First-principles data

G0W0@ωB97X-D3(BJ)//ωB97X-D3(BJ) gives gaseous WOCl4(OMe2) (name: tetrachloro(dimethyl ether)oxotungsten) (remark: not checked against measurements) a binding energy of occupied level 19 (counted from the highest, with levels of like energy grouped) of 22.4 eV, a binding energy of occupied level 20 (counted from the highest, with levels of like energy grouped) of 24.4 eV, a binding energy of occupied level 21 (counted from the highest, with levels of like energy grouped) of 24.7 eV, a binding energy of occupied level 22 (counted from the highest, with levels of like energy grouped) of 25.3 eV, a binding energy of occupied level 23 (counted from the highest, with levels of like energy grouped) of 29.3 eV and a binding energy of occupied level 24 (counted from the highest, with levels of like energy grouped) of 33.2 eV. G0W0@ωB97X-D3(BJ)//ωB97X-D3(BJ) gives gaseous Mo(MeCp)(NO) (name: (methylcyclopentadienyl)(nitrosyl)molybdenum) (remark: not checked against measurements; a ground state's spin is unsure) a binding energy of occupied level 19 (counted from the highest, with levels of like energy grouped) of 15.1 eV, a binding energy of occupied level 20 (counted from the highest, with levels of like energy grouped) of 17.1 eV, a binding energy of occupied level 21 (counted from the highest, with levels of like energy grouped) of 18.0 eV, a binding energy of occupied level 22 (counted from the highest, with levels of like energy grouped) of 18.4 eV, a binding energy of occupied level 23 (counted from the highest, with levels of like energy grouped) of 19.9 eV and a binding energy of occupied level 24 (counted from the highest, with levels of like energy grouped) of 20.3 eV. G0W0@ωB97X-D3(BJ)//ωB97X-D3(BJ) gives gaseous TiCp(NMe2)3 (name: (cyclopentadienyl)tris(dimethylamido)titanium) (remark: not checked against measurements) a binding energy of occupied level 19 (counted from the highest, with levels of like energy grouped) of 26.6 eV, a binding energy of occupied level 20 (counted from the highest, with levels of like energy grouped) of 26.7 eV and a binding energy of occupied level 21 (counted from the highest, with levels of like energy grouped) of 26.9 eV. G0W0@ωB97X-D3(BJ)//ωB97X-D3(BJ) predicts that gaseous OsCl3 (name: osmium trichloride) (remark: not checked against measurements) has a binding energy of occupied level 19 (counted from the highest, with levels of like energy grouped) of 15.4 eV, a binding energy of occupied level 20 (counted from the highest, with levels of like energy grouped) of 25.2 eV and a binding energy of occupied level 21 (counted from the highest, with levels of like energy grouped) of 25.8 eV. G0W0@ωB97X-D3(BJ)//ωB97X-D3(BJ) gives gaseous MoCl(CO)4 (name: tetracarbonylchloromolybdenum) (remark: not checked against measurements) a binding energy of occupied level 19 (counted from the highest, with levels of like energy grouped) of 35.9 eV.